Within r²SCAN, the (001) Fe₂Rh₄ZnGa surface (P4/mmm, tetragonal) (outermost layer 2 Rh, subsurface FeGa) is found to have a work function Φ of 4.32 eV.
Within r²SCAN, neutral V_Ir in Mg₂Ir₃Sb (P3̄m1, trigonal) (Wyckoff position 2d (1/3, 2/3, 0.66), Ir-rich conditions) is found to have a ΔEf of -0.32 eV.
Within r²SCAN, the (011̄2) MgCdO₂ surface (R3̄m, rhombohedral) (outermost layer O, subsurface MgCd, from the bulk band edges) is found to have an electron affinity χ of 5.71 eV.
the (211) beta-Y₅Mg₂₄ surface (outermost layer Mg, subsurface 4 Mg) was studied in r²SCAN, where its work function Φ equals 3.54 eV.
BiAuS₂ (Pm, monoclinic) was studied in r²SCAN+rVV10, where its convex hull distance ΔE_hull equals 83 meV per atom, its cohesive energy Ec equals 3.35 eV per atom, its ρ_calc equals 7.99 g/cm^3 and its formation energy with SOC equals -0.148 eV per atom.
A self-trapped hole (STH) in Sr₂(NO₃)(OH)₃ (P6̄2m, hexagonal) was studied in r²SCAN, where its E_trap equals 0.91 eV, its level position above the VBM equals 2.44 eV, its energy cost of the lattice distortion equals 1.53 eV and its hopping energy barrier E_hop equals 0.10 eV.
Within HSE06, a random substitutional alloy of NiₓMn₁₋ₓTiO₃ (x = 0.75) (R3̄, rhombohedral) is found to have a computed electronic band gap of 3.21 eV.
O_N in Ba₃Ca₂Si₂N₆ (C2/c, monoclinic) (8f site at (0.06, 0.45, 0.37), most favorable growth conditions for the defect) was studied in r²SCAN with HSE06 band edges (remark: further charges may be stable), where its charge-state +1 formation energy (EF at the VB maximum) equals -1.05 eV.